At the HSE level, Li2CoO3 (C2/m) shows an enthalpy of formation of -1.59 eV/atom.

At the r2SCAN+rVV10 level, TiSiSe4 (C2/m) shows an enthalpy of formation of -0.85 eV/atom.

According to HSE, NaTlPtSe2 (Cmc2_1) has an enthalpy of formation of -0.70 eV/atom.

According to r²SCAN, CsB(OH)4 (P42_12) (no spin) has an enthalpy of formation of -1.63 eV/atom.

At the r²SCAN level, InAlTe3 (P6_1) shows an enthalpy of formation of -0.49 eV/atom.

According to r2SCAN+rVV10, KSb3O4Cl2 (Amm2) has an enthalpy of formation of -1.57 eV/atom.

According to r2SCAN+rVV10, WI6 (R-3) has an enthalpy of formation of -0.10 eV/atom.

According to r2SCAN+rVV10, Y2CF2 (R-3m) has an enthalpy of formation of -2.65 eV/atom.

At the r2SCAN+rVV10 level, Cs3Sn2Cl7 (I4/mmm) shows an enthalpy of formation of -1.80 eV/atom.

At the HSE level, LiScO2 (I4_1/amd) shows an enthalpy of formation of -3.13 eV/atom.

According to r²SCAN, TlCl (Pm-3m) has an enthalpy of formation of -1.18 eV/atom. As measured, it has a formation enthalpy of -48.58 kcal/mol.

At the r2SCAN+rVV10 level, Li2ThCl6 (C2/m) shows an enthalpy of formation of -2.33 eV/atom.

At the r²SCAN level, Os2AlSi (Fm-3m) shows an enthalpy of formation of -0.44 eV/atom.

According to r²SCAN, KCuTe2 (P4/nmm) has an enthalpy of formation of -0.57 eV/atom.

According to rev-vdW-DF2, ZrIBr (Pnma) has an enthalpy of formation of -1.14 eV/atom.

According to r2SCAN+rVV10, K3AuO (Pm-3m) has an enthalpy of formation of -0.81 eV/atom.

According to r2SCAN+rVV10, ZrOF2·6H2O (P2/m) has an enthalpy of formation of -1.57 eV/atom.

According to r2SCAN+rVV10, ScInS2Cl2 (Pmm2) has an enthalpy of formation of -1.68 eV/atom.

At the r²SCAN level, BaCrH4 (P4/mmm) shows an enthalpy of formation of -0.30 eV/atom.

According to r²SCAN, Mg6CuPb2 (P-62m) has an enthalpy of formation of -0.10 eV/atom.

According to GGA-PBEsol, PaTaMo2 (Fm-3m) has an enthalpy of formation of -0.03 eV/atom.

At the rev-vdW-DF2 level, Na3HO (R3c) shows an enthalpy of formation of -0.86 eV/atom.

At the GGA-PBEsol level, NaPtP (P-6m2) shows an enthalpy of formation of -0.49 eV/atom.

At the r²SCAN level, Ti2TcB2 (P4/mbm) shows an enthalpy of formation of -0.92 eV/atom.